Computed values

Formula; Case; Theory; Remark; Result
one He atom on free-standing graphene with a 16-atom hole (four rings, fused as in pyrene) whose 10 rim atoms each carry one F; in its physisorption well; r2SCAN+rVV10; -; "perpendicular distance to the sheet mid-plane 0.19 angstrom; in-plane offset d_∥ relative to the defect center 0.14 angstrom; q_Bader(He) 0.00 e; nearest-neighbour He(guest)–F(sheet) separation 2.95 angstrom; largest atomic shift in the 2D host lattice 0.01 angstrom"
one F atom on free-standing graphene with a single C vacancy whose 3 rim atoms are replaced by N; where it lands; r2SCAN+rVV10; -; "perpendicular distance to the sheet mid-plane 1.72 angstrom; q_Bader(F) -0.60 e; local moment of F in the PAW sphere 0.00 μ_B; nearest-neighbour F(guest)–C(sheet) separation 1.47 angstrom; largest atomic shift in the 2D host lattice 0.67 angstrom; M_tot (spin) 0.00 μ_B"
one H atom on free-standing graphene with a divacancy; where it lands; r2SCAN+rVV10; -; "perpendicular distance to the sheet mid-plane 1.28 angstrom; q_Bader(H) 0.10 e; local moment of H in the PAW sphere 0.00 μ_B; nearest-neighbour H(guest)–C(sheet) separation 1.10 angstrom; largest atomic shift in the 2D host lattice 0.35 angstrom; M_tot (spin) 0.00 μ_B"
Sr adatom on a free-standing 1H-NbS2 monolayer with a V_S2 column vacancy (top and bottom S of the same column missing); at the transition state for passing through; rev-vdW-DF2; -; "perpendicular distance from the mid-plane of the sheet 0.02 angstrom; q_Bader(Sr) 1.29 e; μ_Sr (Hirshfeld) 0.00 μ_B; total spin moment of the cell 0.0 μ_B; nearest-neighbour Sr–S distance 2.77 angstrom; nearest-neighbour Sr–Nb distance 3.12 angstrom"
lone Ca atom on a substrate-free pristine 1H-MoSe2 single layer; at the transition state for passing through; r2SCAN+rVV10; -; "perpendicular distance from the mid-plane of the sheet 0.78 angstrom; q_Bader(Ca) 1.25 e; μ_Ca (Hirshfeld) 0.00 μ_B; total spin moment of the cell 0.0 μ_B; nearest-neighbour Ca–Se distance 2.48 angstrom; nearest-neighbour Ca–Mo distance 2.56 angstrom"
single Zr adatom on a free-standing pristine InSe monolayer; where it lands; r2SCAN+rVV10; this method missed its lab check; perpendicular distance from the mid-plane of the sheet 4.38 angstrom
one Cl atom on free-standing graphene with a divacancy whose 4 rim atoms are replaced by N and O in turn; at the transition state for passing through; r2SCAN+rVV10; bonds of the sheet break open; "perpendicular distance to the sheet mid-plane 1.96 angstrom; q_Bader(Cl) -0.11 e; local moment of Cl in the PAW sphere 0.01 μ_B; nearest-neighbour Cl(guest)–C(sheet) separation 1.71 angstrom; largest atomic shift in the 2D host lattice 2.35 angstrom; substrate deformation energy 4.66 eV"
one Cs atom on free-standing monolayer 1T-PtSe2 with two Se vacancies, one in each face and as close as they can be; at the transition state for passing through; r2SCAN+rVV10; -; "perpendicular distance from the mid-plane of the sheet 0.43 angstrom; q_Bader(Cs) 0.79 e; μ_Cs (Hirshfeld) 0.02 μ_B; total spin moment of the cell 1 μ_B; nearest-neighbour Cs–Pt distance 3.04 angstrom; nearest-neighbour Cs–Se distance 3.62 angstrom"